First-principles data

[DFT-PBE] AgCuMg2 (space group P4/mmm): lowest optical phonon at the zone centre (negative if imaginary) = 100.6 cm⁻¹
[DFT-PBEsol] GaP (space group R-3m): hole mass (harmonic mean over directions) = 0.210 m_e [experimental value: GaP (F-43m): hole mass = 0.5 m_e (mean value)]
[PET-MAD-S 1.6 (machine-learned potential)] In2GaAl2Sb5 (space group Cm), -4.5% biaxial strain in the (001) plane: volume = 29.9 Å³ per atom
[DFT-PBE] rhombohedral NiCoFe2 (space group R3m): volume = 11.4 Å³ per atom
[DFT-PBEsol] HfZrC2O8 (space group I-4m2), at 6 GPa (remark: doubtful: the k-points may have missed a band edge, or a crossing of bands): hole mass (harmonic mean over directions) = 2.137 m_e
[MACE-MPA-0 (machine-learned potential)] tetragonal ZrSnSr2O6 (space group I4/m): volume = 14.0 Å³ per atom
[DFT-PBE] zinc-blende ZnSe, pressure: 3 GPa: lattice constant a = 5.649 Å, density = 5.319 g/cm³, mean distance to the nearest neighbour = 2.446 Å, mean distance from the Se site to its 4 nearest neighbours = 2.446 Å [experimental value: ZnSe (cubic, F-43m) at ambient pressure: a = 5.669 Å, density = 5.26 g/cm³]
[PBEsol+U] CdZnS2 (space group P-4m2): lowest optical phonon at the zone centre (negative if imaginary) = 69.45 cm⁻¹